DFT results

Crystal, Symmetry, Case, Theory, Remark, Result
Mo3VGe4Si4, Imm2, -, revTPSS, -, "near-Fermi-level density of states (DOS, window half-width ≈ 0.4 eV) 0.281 states/eV per atom"
In4Cu7Pd, P-3m1, [11-20] axis strained uniaxially by +1%, DFT-PBEsol, -, "near-Fermi-level density of states (DOS, window half-width ≈ 0.4 eV) 0.233 states/eV per atom; strain energy 0.213 meV/atom; stress along the uniaxial loading direction (positive for tension) 0.616 GPa"
Sn4S4SeTe3, R3m, -, DFT-PBEsol, -, "near-Fermi-level density of states (DOS, window half-width ≈ 0.4 eV) 0.280 states/eV per atom"
Ru2CoSn, Fm-3m, -, optB88-vdW, -, "near-Fermi-level density of states (DOS, window half-width ≈ 0.4 eV) 1.343 states/eV per atom; spin polarization near the Fermi level -8.85 %; largest local spin magnetic moment μ_spin 1.338 Bohr magnetons"
WTiMo2Te8, Pmm2, -, vdW-DF-cx, -, "near-Fermi-level density of states (DOS, window half-width ≈ 0.4 eV) 0.453 states/eV per atom"
MgCu2O4, Fd-3m, -, DFT (LDA), -, "near-Fermi-level density of states (DOS, window half-width ≈ 0.4 eV) 0.979 states/eV per atom; largest local spin magnetic moment μ_spin 0.000 Bohr magnetons"
ZrHf3Si8, C222, -, revPBE, -, "near-Fermi-level density of states (DOS, window half-width ≈ 0.4 eV) 0.313 states/eV per atom"
RbCuF3, Pm-3m, on the lattice of RbFeF3, DFT (LDA), -, "near-Fermi-level density of states (DOS, window half-width ≈ 0.4 eV) 0.357 states/eV per atom"
Cd2TeSe, P4mm, -, r2SCAN+rVV10, doubtful, "near-Fermi-level density of states (DOS, window half-width ≈ 0.4 eV) 0.200 states/eV per atom"
HfSi5C3Ge3, P3m1, -, DFT (LDA), -, "near-Fermi-level density of states (DOS, window half-width ≈ 0.4 eV) 0.290 states/eV per atom"
NbLiS2, P-6m2, "ε_biax = -1.5% in the (0001) plane, all other strains zero", LAK, -, "near-Fermi-level density of states (DOS, window half-width ≈ 0.4 eV) 0.306 states/eV per atom"
PdMgTe4, P2_1/c, ε_biax = -1% in the (010) plane, DFT-r2SCAN, -, "near-Fermi-level density of states (DOS, window half-width ≈ 0.4 eV) 0.426 states/eV per atom"
MoTiW2Se8, Pmm2, at 1 GPa, r2SCAN+D3(BJ), -, "near-Fermi-level density of states (DOS, window half-width ≈ 0.4 eV) 0.244 states/eV per atom"
WTi2VO8, Pmmm, -1% uniaxial strain along [100], PW91, -, "near-Fermi-level density of states (DOS, window half-width ≈ 0.4 eV) 0.470 states/eV per atom; spin polarization near the Fermi level 55.70 %; largest local spin magnetic moment μ_spin 1.284 Bohr magnetons; strain energy 1.009 meV/atom; stress along the uniaxial loading direction (positive for tension) -2.903 GPa"
CuCo7Ta4, C2/m, ε_biax = -1% in the (100) plane, DFT-PBEsol, -, "near-Fermi-level density of states (DOS, window half-width ≈ 0.4 eV) 1.345 states/eV per atom; strain energy 4.290 meV/atom; mean in-plane normal stress in the tension-positive convention -5.306 GPa"
TaHfSi, Pnma, -, DFT-PBE, -, "near-Fermi-level density of states (DOS, window half-width ≈ 0.4 eV) 0.501 states/eV per atom"
In2NbTaSe4, P-6m2, at 4.5 GPa, WC, -, "near-Fermi-level density of states (DOS, window half-width ≈ 0.4 eV) 0.339 states/eV per atom"
rhombohedral Sb, R-3m, -, DFT-PBE, doubtful, "near-Fermi-level density of states (DOS, window half-width ≈ 0.4 eV) 0.175 states/eV per atom"
Hg2Pt2O7, Fd-3m, [001] axis strained uniaxially by +2%, AM05, doubtful, "near-Fermi-level density of states (DOS, window half-width ≈ 0.4 eV) 0.508 states/eV per atom"
Cu3Se2Te, P3m1, -1% biaxial strain in the (0001) plane, RPBE, -, "near-Fermi-level density of states (DOS, window half-width ≈ 0.4 eV) 0.356 states/eV per atom"
Ni7PdSi4, P-3m1, at 5 GPa, MS2, -, "near-Fermi-level density of states (DOS, window half-width ≈ 0.4 eV) 0.458 states/eV per atom"
Ni9PtFe2, P4/mmm, -, SCAN, -, "near-Fermi-level density of states (DOS, window half-width ≈ 0.4 eV) 0.805 states/eV per atom; spin polarization near the Fermi level -59.30 %; largest local spin magnetic moment μ_spin 3.131 Bohr magnetons"
VTiNb2O8, Pmmm, ε_biax = +1.5% in the (001) plane, DFT-PBEsol, -, "near-Fermi-level density of states (DOS, window half-width ≈ 0.4 eV) 0.519 states/eV per atom; spin polarization near the Fermi level 47.63 %; largest local spin magnetic moment μ_spin 1.444 Bohr magnetons; strain energy 7.397 meV/atom; mean in-plane normal stress in the tension-positive convention 7.358 GPa"
PbSi2, P3m1, -, MS2, -, "near-Fermi-level density of states (DOS, window half-width ≈ 0.4 eV) 0.198 states/eV per atom"